Relaxed structures from a DFT study of the aqueous equilibrium [Co(NO3)(H2O)5]²⁺ + NO3⁻ ⇌ [Co(NO3)2(H2O)4]⁺ + H2O; ligand, in any protonation state: nitrate

They can include metastable forms and fragments. Learned potentials proposed many of the starting structures.

A dissolved species (1 Co, 8 H, 2 N and 10 O atoms, charge +1, singlet), relaxed in B3LYP-D4 in a continuum of water:
21
pbc="F F F"
Co 0.165 -0.264 -0.156
O -1.62 0.337 0.157
N -2.402 0.007 1.147
O -2.11 -0.943 1.88
O -3.414 0.673 1.278
O 0.409 1.334 -1.175
N 0.209 2.557 -0.763
O 0.156 3.415 -1.626
O 0.103 2.793 0.443
O 2.001 -0.711 -0.54
O -0.464 -1.035 -1.811
O 0.695 0.466 1.522
O -0.045 -1.994 0.642
H 2.104 -1.568 -0.994
H 2.417 -0.047 -1.121
H -0.061 -0.632 -2.602
H -0.288 -1.992 -1.872
H 0.575 1.446 1.434
H 1.64 0.31 1.708
H 0.731 -2.26 1.171
H -0.8 -1.891 1.277

A dissolved species (1 Co, 6 H, 2 N and 9 O atoms, charge +1, singlet), relaxed in B3LYP-D4 in a continuum of water:
18
pbc="F F F"
Co 0.053 0.045 -0.323
O -0.369 1.022 1.241
N -0.184 0.588 2.466
O -0.367 1.402 3.352
O 0.15 -0.581 2.656
O 1.904 -0.068 0.192
N 2.164 1.069 -0.357
O 1.105 1.573 -0.886
O 3.238 1.579 -0.371
O 0.496 -0.792 -2.003
O -0.559 -1.648 0.309
O -1.66 0.573 -1.003
H 0.141 -1.696 -2.086
H -1.517 -1.793 0.19
H -2.299 0.783 -0.296
H -0.391 -1.664 1.281
H -2.092 -0.091 -1.573
H 0.186 -0.3 -2.787

A dissolved species (1 Co, 8 H, 2 N and 10 O atoms, charge +1, singlet), relaxed in B3LYP-D4 in a continuum of water:
21
pbc="F F F"
Co 0.253 0.08 0.203
O -0.721 -0.046 -1.429
N -0.891 0.907 -2.306
O -1.748 0.711 -3.151
O -0.195 1.924 -2.261
O -1.137 -0.954 1.014
N -1.572 -2.123 0.632
O -0.917 -2.794 -0.17
O -2.624 -2.494 1.123
O -0.792 1.605 0.733
O 1.188 0.104 1.893
O 1.625 1.22 -0.495
O 1.32 -1.413 -0.319
H 0.693 -2.168 -0.449
H -1.502 1.37 1.358
H -0.272 2.311 1.16
H 0.586 0.101 2.66
H 1.758 -0.681 1.995
H 1.197 1.769 -1.197
H 1.983 1.827 0.178
H 1.768 -1.257 -1.171

A dissolved species (1 Co, 8 H, 2 N and 10 O atoms, charge +1, singlet), relaxed in B3LYP-D4 in a continuum of water:
21
pbc="F F F"
Co -0.263 0.17 0.289
O -0.204 -1.018 -1.197
N 0.681 -1.953 -1.43
O 1.556 -2.2 -0.597
O 0.574 -2.535 -2.494
O 1.492 0.857 -0.025
N 1.94 1.444 -1.101
O 1.165 1.75 -2.012
O 3.138 1.664 -1.133
O 0.631 -0.974 1.544
O -0.455 1.483 1.695
O -1.987 -0.584 0.715
O -1.164 1.415 -0.853
H 1.177 -1.59 0.995
H 0.018 -1.534 2.056
H -1.348 1.873 1.739
H -0.262 1.136 2.586
H -2.2 -0.585 1.667
H -2.069 -1.509 0.415
H -1.916 1.008 -1.322
H -0.502 1.683 -1.538

A dissolved species (1 Co, 8 H, 2 N and 10 O atoms, charge +1, singlet), relaxed in B3LYP-D4 in a continuum of water:
21
pbc="F F F"
Co -0.055 0.212 -0.039
O -0.804 -1.084 1.165
N -1.936 -1.72 1.063
O -2.165 -2.555 1.92
O -2.713 -1.468 0.134
O 1.549 -0.347 0.862
N 2.783 -0.225 0.465
O 3.626 -0.787 1.141
O 3.052 0.438 -0.544
O 0.266 -1.096 -1.4
O -0.363 1.546 1.307
O 0.775 1.57 -1.103
O -1.698 0.698 -0.893
H -2.052 1.533 -0.535
H 1.737 1.328 -1.145
H 0.308 -2.006 -1.052
H -0.236 1.202 2.211
H -2.346 -0.016 -0.654
H -0.408 -1.105 -2.105
H 0.242 2.306 1.216
H 0.436 1.575 -2.017

A dissolved species (1 Co, 6 H, 2 N and 9 O atoms, charge +1, singlet), relaxed in B3LYP-D4 in a continuum of water:
18
pbc="F F F"
Co 0.334 -0.154 0.013
O -0.575 1.268 0.877
N -1.871 1.45 0.923
O -2.247 2.523 1.356
O -2.628 0.551 0.552
O 1.607 -1.546 -0.443
N 2.06 -1.565 0.764
O 1.435 -0.716 1.502
O 2.938 -2.273 1.144
O 1.677 1.153 -0.42
O -0.933 -1.494 0.493
O -0.486 0.1 -1.698
H -0.987 -2.216 -0.161
H -1.421 -0.175 -1.741
H 2.043 1.051 -1.319
H -1.818 -1.055 0.517
H -0.469 1.029 -1.998
H 1.34 2.067 -0.362

A dissolved species (1 Co, 8 H, 2 N and 10 O atoms, charge +1, singlet), relaxed in B3LYP-D4 in a continuum of water:
21
pbc="F F F"
Co 0.037 0.134 0.082
O 0.02 -0.575 -1.707
N 0.237 0.042 -2.833
O 0.066 -0.61 -3.848
O 0.6 1.224 -2.84
O -0.886 -1.524 0.386
N -1.031 -2.18 1.502
O -1.537 -3.284 1.418
O -0.669 -1.678 2.573
O -0.047 0.751 1.893
O 1.709 -0.732 0.434
O 0.997 1.736 -0.332
O -1.631 1.016 -0.27
H 0.804 1.114 2.203
H -0.229 -0.062 2.436
H 2.464 -0.145 0.242
H 1.84 -1.529 -0.113
H 0.586 2.535 0.049
H 0.942 1.824 -1.322
H -2.354 0.383 -0.438
H -1.92 1.56 0.487

A dissolved species (1 Co, 8 H, 2 N and 10 O atoms, charge +1, singlet), relaxed in B3LYP-D4 in a continuum of water:
21
pbc="F F F"
Co 0.004 0.063 0.046
O 0.155 -0.628 -1.747
N 0.4 0.016 -2.85
O 0.344 -0.631 -3.88
O 0.675 1.223 -2.819
O -1.056 -1.533 0.256
N -1.211 -2.255 1.327
O -1.826 -3.298 1.196
O -0.748 -1.868 2.409
O -0.232 0.633 1.858
O 1.615 -0.904 0.458
O 1.06 1.624 -0.28
O -1.627 0.968 -0.419
H 0.557 1.067 2.231
H -0.38 -0.198 2.381
H 1.677 -1.195 1.387
H 2.403 -0.35 0.302
H 1.027 1.761 -1.266
H 0.687 2.426 0.131
H -1.506 1.675 -1.081
H -2.019 1.402 0.362

A dissolved species (1 Co, 6 H, 2 N and 9 O atoms, charge +1, quintet), relaxed in B3LYP-D4 in a continuum of water:
18
pbc="F F F"
Co -0.004 -0.025 -0.078
O -0.417 -1.943 -0.825
N 0.305 -2.558 0.036
O 0.423 -3.753 0.054
O 0.873 -1.775 0.855
O -1.289 0.436 -1.673
N -1.247 1.702 -1.488
O -0.508 2.037 -0.514
O -1.852 2.482 -2.174
O 1.581 0.099 -1.333
O 1.072 0.899 1.391
O -1.616 -0.173 1.14
H 1.89 0.993 -1.56
H 2.37 -0.421 -1.098
H 1.275 0.345 2.166
H 0.685 1.722 1.739
H -1.513 -0.727 1.933
H -2.027 0.661 1.43

A dissolved species (1 Co, 6 H, 2 N and 9 O atoms, charge +1, quintet), relaxed in B3LYP-D4 in a continuum of water:
18
pbc="F F F"
Co 0.043 0.064 0.01
O -0.262 2.036 -0.652
N -1.515 2.047 -0.389
O -2.217 3.001 -0.592
O -1.927 0.954 0.102
O 1.979 0.594 -0.595
N 2.51 -0.53 -0.284
O 1.677 -1.354 0.198
O 3.678 -0.763 -0.438
O -0.977 -1.504 0.827
O -0.328 -0.608 -1.866
O 0.463 0.765 1.865
H -0.597 -2.384 0.65
H -1.92 -1.564 0.59
H -1.249 -0.564 -2.178
H 0.001 -1.498 -2.081
H 0.915 0.15 2.468
H -0.274 1.157 2.366

A dissolved species with 12 outer waters (1 Co, 32 H, 2 N and 22 O atoms, charge +1, singlet), relaxed in B3LYP-D4 in a continuum of water:
57
pbc="F F F"
Co 0.55 -0.152 -0.811
O -0.886 -0.172 -2.109
N -0.809 -0.387 -3.375
O -1.868 -0.361 -4.004
O 0.277 -0.603 -3.918
O -0.147 -1.702 0.094
N -0.508 -2.804 -0.477
O -0.578 -2.905 -1.689
O -0.774 -3.742 0.297
O -0.667 0.909 0.213
O 1.837 -0.02 0.596
O 1.245 1.413 -1.64
O 1.759 -1.244 -1.806
H 1.537 -1.103 -2.752
H -1.087 0.419 0.997
H -0.242 1.721 0.615
H 1.429 0.195 1.482
H 2.375 -0.856 0.749
H 0.504 2.023 -1.946
H 1.838 1.969 -1.045
H 2.741 -1.042 -1.675
O 0.508 2.91 1.54
H -0.019 3.648 1.883
H 0.673 2.304 2.299
O 3.361 -2.122 1.053
H 3.856 -2.009 1.879
H 2.83 -2.954 1.169
O -1.802 -0.032 2.339
H -2.633 0.496 2.256
H -2.045 -0.99 2.403
O -2.293 -2.712 2.531
H -1.976 -3.051 3.383
H -1.716 -3.133 1.864
O -3.937 1.59 1.722
H -4.023 2.396 2.254
H -3.653 1.9 0.831
O 2.653 3.047 -0.14
H 1.978 3.116 0.577
H 3.433 2.651 0.279
O -4.187 0.412 -2.497
H -3.435 0.111 -3.047
H -4.82 0.794 -3.124
O 0.777 0.628 2.985
H 1.17 0.299 3.807
H -0.167 0.346 2.981
O 4.305 -1.041 -1.321
H 4.635 -0.151 -1.122
H 4.192 -1.477 -0.447
O 1.86 -4.343 1.462
H 0.933 -4.216 1.188
H 2.16 -5.119 0.963
O -0.71 2.975 -2.51
H -1.529 2.838 -1.981
H -0.513 3.921 -2.437
O -2.876 2.186 -0.845
H -3.392 1.59 -1.44
H -2.127 1.634 -0.533
